crystal, symmetry, system, functional, remark, result
ZB GaAs, -, "point defect Nb_Ga, neutral defect with 2 unpaired electrons, concentration 1 × 10²⁰ cm⁻³", PBEsol (partly with r²SCAN force constants) + T-matrix and Boltzmann transport, "the same calculation in r2SCAN missed its lab check; leaves out scattering by the defect's spin or reorientation; from a small supercell, whose images affect the defect strongly", lattice thermal conductivity at 300 K (with only the defect's mass change) 34.3 W/(m K); lattice thermal conductivity at 300 K (with only the defect's force-constant change) 25.8 W/(m K)
amorphous In-Ga-Zn oxide (In:Ga:Zn = 4:1:1), -, "O atom (bonded to 2 In and 1 Ga; 2.96 Å from the defect) at interstitial H (charge -1; as H on metal; nearest metals In at 1.8 Å, In at 2.1 Å, Zn at 2.2 Å, Zn at 2.8 Å and Ga at 3.0 Å)", LAK on r²SCAN geometries, such values missed their lab check; a learned potential made the glass; the structure isn't a minimum in HSE06; usually not the lowest form at this charge, quadrupole coupling C_Q of ¹⁷O 4.68 MHz
amorphous InGaZnO4, -, "Zn atom (bonded to 4 O; to 5 O without the defect; 2.41 Å from the defect) at interstitial H (charge -1; as a hydroxyl; nearest metals Zn at 2.4 Å, Ga at 2.5 Å, Ga at 2.5 Å, In at 2.7 Å and Zn at 3.2 Å)", DFT (r2SCAN), "not checked against measurements; a learned potential made the glass; metals trap two of the electrons, and in HSE06 such forms are almost never as stable as charge +1; includes a lasting rearrangement of the glass; without the cell's charged background, about 0.2 eV higher per unit of positive charge; with the core hole its sign may differ", initial-state Zn 1s binding-energy shift (relative to its element's mean in the defect-free film) 0.05 eV; initial-state Zn 1s binding-energy shift (relative to the same atom without the defect) -0.02 eV
amorphous In-Ga-Zn oxide (In:Ga:Zn = 10:1:1), -, "O atom (bonded to 2 In and 1 Ga at 1.83 to 2.30 Å), defect-free, quenched sample 3", DFT (r2SCAN), such values missed their lab check; a learned potential made the glass, quadrupole coupling C_Q of ¹⁷O 4.52 MHz; field-gradient asymmetry η 0.44
KAu₄In₆ intermetallic, P6̄m2, after r2SCAN structural relaxation, DFT (PBEsol), -, ballistic conductance per area (across the (0001) plane) 0.494 ×10¹⁵ S/m²; ballistic conductance per area (across the (10-10) plane) 0.369 ×10¹⁵ S/m²; ballistic conductance per area (across the (11-20) plane) 0.373 ×10¹⁵ S/m²; ballistic conductance per area (across the (10-11) plane) 0.477 ×10¹⁵ S/m²
"fluorinated bixbyite Y2O3(111), with 3.1 F per nm²", -, "reaction Y(HCOO)* + 2 F* → Y vacancy + YF2(HCOO)(g) at a top Y atom (originally bonded to 3 O and 3 F), 1.94 nm² cell", rev-vdW-DF2//r²SCAN+rVV10, not checked against measurements; a state may be metastable, desorption energy of the etch product 7.29 eV
"tetragonal WSi₂(112) slab, Si-terminated, with adsorbed atomic W", -, -, r²SCAN+rVV10//rev-vdW-DF2, the same calculation in rev-vdW-DF2 missed its lab check, formation energy (against W(s)) 1.53 eV
zinc-blende InP, F4̄3m, "point defect Vac_P, charge 0, spin 1/2, about D2d symmetry, nucleus: In with 4 P at 2.56 to 2.57 Å, 4.33 Å from the atom with the most spin, mean of 8 alike", hybrid DFT (HSE06), this charge is never the stable one; a mean over unlike nuclei or directions; the isotropic part lacks core polarization, principal ¹¹⁵In hyperfine value (smallest in size) 58.0 MHz; principal ¹¹⁵In hyperfine value (middle in size) 58.9 MHz; principal ¹¹⁵In hyperfine value (largest in size) 70.8 MHz
reaction MoOCl4(g) + 2 NH3(g) → Mo(s) + N2(g) + 4 HCl(g) + H2O(g), -, -, rev-vdW-DF2, "this method missed its lab check, putting depositions too far uphill", electronic reaction energy 2.48 eV; reaction free energy with each gas at 1 bar (200 °C) 0.13 eV; reaction free energy with each gas at 1 bar (300 °C) -0.27 eV; reaction free energy with each gas at 1 bar (400 °C) -0.67 eV
cluster of 4 Cu atoms on the clean rutile TiO₂(110) surface, -, before reaction with the surface, rev-vdW-DF2, the same calculation in r2SCAN+rVV10 missed its lab check; the program warned about an electronic state; depends on the slab's thickness, energy of the heaped or upright form less the flat-lying form 0.00 eV
CH₃CNCH* → CH₂CNCH* + H* on Al/Ir-terminated IrAl(110), -, -, RPBE//rev-vdW-DF2, not checked against measurements, reaction energy (each species adsorbed separately) 0.44 eV
"t-Hf₀.₅Zr₀.₅O₂ (112) slab in vacuum (P42/nmc, 8 cation layers)", -, "hkl relative to a 3.6 Å × 3.6 Å × 5.2 Å cell, alternating Hf and Zr cation planes, each surface covered with 3 HCl per 37 Å² cell", r²SCAN on r²SCAN+rVV10 geometries, "not checked against measurements; it may have no barrier to the lower form; rough, as the bare film leaves this phase; only metastable", "energy change from the bare film (per HCl taken up, negative if favorable) -1.314 eV"